second transition state in the aqueous oxidation of the Si-Si bond of Si(NH2)3-SiH3 (a cluster model of silicon-rich nitride) by H2O2, 3 further explicit waters, etchant at 1 mol/L, multistep oxidation; at this point: Si-O forms, Si-Si breaks and O-O breaks
functional: ωB97M-V/SMD//B3LYP-D4
Wiberg bond order (WBO) of the silicon–silicon bond to the leaving group: 0.62
q<sub>IAO</sub>(central Si): 1.50 e
charge of the departing Si atom in the intrinsic atomic orbital basis: 0.35 e

cubic Si (silicon) (Fd-3m, no. 227), Si-site N at a full 60° dislocation, Burgers vector 1/2⟨110⟩, line along ⟨110⟩, glide plane (111), core structure: glide set, with a 5/7 ring and its core atoms paired along the line, one defect per 15.4 Å of line
functional: dielectric-dependent r2SCAN hybrid on r2SCAN geometries
remark: the same calculation in r2SCAN missed its lab check
dislocation binding energy of the defect with charge 0, positive if attractive: 2.20 eV

A-lanthana, Ge dopant on a La site (Ge<sub>La</sub>), net spin 1 μB at charge 0 and 0 μB at charge -1, in a metastable form at charge -1
functional: r2SCAN + one-dimensional multiphonon theory with HSE06 coupling
remark: one charge is never the lowest (negative U); the host also self-traps holes; other routes probably dominate; such values missed their lab check badly, and real capture can be far faster
hole-capture cross section of the -1 charge state at 300 K, direct multiphonon process: 1e-14 cm²

bare Ag(111), reaction H2 → H* + H* (dissociative adsorption), 1.15 nm² cell
functional: r2SCAN+rVV10
R(H-H) in the transition-state geometry, bond broken: 1.22 Å
lower bound on the imaginary frequency of the transition state: 1290 cm-1

gas-phase reaction between RuCl₄ and SiF₂ yielding the insertion product Ru(SiClF₂)Cl₃
functional: CCSD(T)//ωB97X-D3(BJ)
remark: the same calculation in ωB97M-V missed its lab check on transition metals' reaction enthalpies; a ground state's spin is unsure
molar reaction enthalpy Δ<sub>r</sub>H at T = 298 K: -289.1 kJ/mol

amorphous In-Ga-Zn oxide (In:Ga:Zn = 2:1:1), O atom (of a hydroxyl; neighbours Ga at 1.87 Å (which has 4 O), In at 2.17 Å (6 O); H at 0.983 Å; 0.98 Å from the defect) at interstitial H (charge +1; as a hydroxyl; nearest metals Ga at 2.3 Å, In at 2.6 Å, In at 2.8 Å, Ga at 3.1 Å and In at 3.2 Å)
functional: r2SCAN
remark: not checked against measurements; a learned potential made the glass; includes a lasting rearrangement of the glass; without the cell's charged background, about 0.2 eV higher per unit of positive charge; with the core hole its sign may differ
initial-state O 1s core-level binding energy shift relative to the O average in the defect-free film: 0.75 eV
initial-state O 1s core-level binding energy shift relative to the same atom in the defect-free structure: 1.54 eV

near-interface V_As in a pseudomorphic In<sub>0.5</sub>Ga<sub>0.5</sub>P/GaAs(001) heterostructure, 2.1 Å into the GaAs from interface 1, at a site bonded to 4 Ga
functional: HSE06
remark: one site in one model; a metastable level; this method missed its lab check
(+3/+2) charge transition level above the VBM of GaAs: 0.07 eV
trap depth below the GaAs conduction band edge, +3/+2 transition: 1.18 eV
(+3/+2) charge transition level above the VBM of In<sub>0.5</sub>Ga<sub>0.5</sub>P: 0.42 eV
trap depth below the In<sub>0.5</sub>Ga<sub>0.5</sub>P conduction band edge, +3/+2 transition: 1.33 eV
(+1/0) charge transition level above the VBM of GaAs: 0.76 eV
trap depth below the GaAs conduction band edge, +1/0 transition: 0.48 eV

bare (0001)-oriented ruthenium surface, B atom (bonded to 3 C, and to 3 Ru of the surface) of intact adsorbed BMe3, coverage 0.99 per nm²
functional: RPBE ΔSCF on r2SCAN+rVV10 geometries
remark: its lab check passed, but had no case like this
B 1s core-level binding energy (CLBE, Fermi-level reference, aligned to one measured peak): 189.01 eV

single H atom on free-standing graphene with a 5-7-7-5 (Stone-Wales) defect
functional: rev-vdW-DF2 on r2SCAN+rVV10 geometries
remark: barely checked against measurements
energy required to remove the atom from its most stable site to the free-atom state: 1.97 eV
energy relative to ½ H<sub>2</sub>, at its deepest site: 0.45 eV
ΔE vs a pristine-sheet adatom (deepest site): -1.03 eV

amorphous In-Zn-O with In:Zn = 2:1, In atom (with a share of the trapped electrons; neighbours O at 2.14, 2.16, 2.21 and 2.62 Å; nearest metal Zn at 2.65 Å; 3.39 Å from the defect) at interstitial H (charge -1; as a hydroxyl; nearest metals Zn at 2.4 Å, Zn at 2.6 Å, In at 2.7 Å, In at 2.8 Å and In at 2.8 Å)
functional: LAK on r2SCAN geometries
remark: such values missed their lab check, which had only other elements; a learned potential made the glass; it may ionize in a larger cell; metals trap two of the electrons, and in HSE06 such forms are almost never as stable as charge +1
C_Q(¹¹⁵In): -341 MHz
EFG asymmetry parameter η: 0.64

Si-O bond rupture in the Si(CH<sub>2</sub>SiH<sub>3</sub>)(OH)<sub>2</sub>-OSiH<sub>3</sub> model cluster by H<sub>3</sub>PO<sub>4</sub>-assisted water attack in aqueous solution, representing a low-k film or a silane monolayer, 3 further explicit waters, etchant at 1 mol/L, associative path
functional: ωB97M-V/SMD//B3LYP-D4
remark: this method missed its lab check; in ωB97M-V/SMD it lies below a neighboring minimum, so is no barrier from that side
Gibbs energy change at 25 °C on going from the separated reactants to transition state 1 (Si-O formation accompanied by 3 H transfers): 95.1 kJ/mol
ΔG(separated reactants → TS2) for Si–O bond cleavage with transfer of hydrogen at 25 °C: 86.5 kJ/mol

amorphous In-Zn-O with In:Zn = 1:3, O atom (bonded to 4 Zn; 3.05 Å from the defect) at an O vacancy (charge 0; the missing O was bonded to 1 In and 3 Zn; nearest metals Zn at 1.6 Å, Zn at 1.8 Å, Zn at 1.8 Å, In at 2.6 Å and Zn at 3.1 Å)
functional: LAK on r2SCAN geometries
remark: such values missed their lab check; a learned potential made the glass
C_Q(¹⁷O): -2.10 MHz